{"formula": "tetragonal Ti₅Ir₄Pt", "sg": "P4/mmm", "xc": "DFT-r2SCAN", "resistivity times mean free path along worst axis [×10⁻¹⁶ Ω m²]": 14.7}
{"formula": "orthorhombic Ca₂Au₅Al₃", "sg": "Cmc2₁", "xc": "DFT-r2SCAN", "states at the Fermi level [per eV per atom]": 0.35}
{"formula": "monoclinic Ba₃ZnGa₃", "sg": "C2/m", "xc": "DFT-r2SCAN", "formation energy [eV per atom]": -0.4}
{"formula": "Sr4CrTa3O12", "sg": "Im-3m", "xc": "r2SCAN+U", "colour CIELAB (L*)": 29, "colour CIELAB (a*)": -10, "colour CIELAB (b*)": -15, "colour CIELAB (C*)": 18}